[r2SCAN+U] CsSrTiF₆ in Imma: hole mass (along a) = 26 m_e, hole mass (along c) = 42 m_e
[r2SCAN meta-GGA] SrFe₂PN in Cmcm: volume = 14.5 Å³/atom
[r2SCAN meta-GGA] Sr₃Cu₈Sn₄ in P6₃mc: states at Fermi level with spin-orbit coupling = 0.36 per eV per atom
[r2SCAN+rVV10] NaLiPaTe₃ in Cmcm: mean electron effective mass = 5.70 m_e
[r2SCAN meta-GGA] Pd₂TiAl in P4/mmm: reflectance (450 nm) = 42 %, reflectance (550 nm) = 45 %, reflectance (633 nm) = 52 %, reflectance (650 nm) = 53 %
[r2SCAN meta-GGA] NdCoGe₂ in Cmcm: shear modulus = 52.7 GPa, Young's modulus = 134 GPa, Poisson ratio = 0.27, density = 7.82 g/cm³, hydrostatic bulk modulus = 98.4 GPa, universal anisotropy index = 0.19
[r2SCAN meta-GGA] La₃Sc in Pm3̄m: elastic constant (C11) = 48.7 GPa, elastic constant (C12) = 21.2 GPa, elastic constant (C44) = 24.3 GPa
[r2SCAN+U] Sr₂CuRuO₆ in I4/m: quadrupole coupling size (Cu) = 94.3 MHz, highest NQR line (Cu) = 47.1 MHz, field gradient Vzz (Ru) = -5.89 ×10²¹ V/m², field gradient's asymmetry (Ru) = 0.00, quadrupole coupling size (Ru) = 65.6 MHz, highest NQR line (Ru) = 19.7 MHz
[r2SCAN meta-GGA] YZr₂Cu₆ in P6/mmm: absorption of a small sphere in water (400 to 700 nm) = 20 μm²/μm³, absorption of a small sphere in water (700 to 1350 nm) = 3.9 μm²/μm³
[r2SCAN meta-GGA] Ca₂CoGa₂ in C2/m: elastic constant (C11) = 56.2 GPa, elastic constant (C12) = 36.8 GPa, elastic constant (C13) = 20.4 GPa, elastic constant (C22) = 96.2 GPa, elastic constant (C23) = 25.4 GPa, elastic constant (C33) = 108 GPa
[r2SCAN+U] NaUF₅·H₂O in P2₁/c: volume = 11.6 Å³/atom
[r2SCAN meta-GGA] Mn3Ni3Sn2 in R3m: resistivity times mean free path along worst axis = 29.2 ×10⁻¹⁶ Ω m²
[r2SCAN+rVV10 shifted to the HSE06 gap] C₁₄H₁₂FeN₂O₆ in C2/c: refractive index at long wavelengths = 1.79, electronic permittivity = 3.19, refractive index at 589 nm = 1.91, birefringence at long wavelengths = 0.225, birefringence at 589 nm = 0.452, onset of direct absorption at 1 per μm = 2.55 eV
[r2SCAN+U] CuNiCoF₆ in C2/c: other spins edge below the valence band top = 0.32 eV, other spins edge above the conduction band bottom = 2.57 eV
[r2SCAN+rVV10] AgBiSn₂Te₄ in P2/m: nearest neighbours (Ag–Te) = 3.01 Å, nearest neighbours (Sn–Te) = 3.09 Å, nearest neighbours (Bi–Te) = 3.12 Å
[r2SCAN meta-GGA] CsLuW₂O₈ in P2/c: bulk modulus = 45 GPa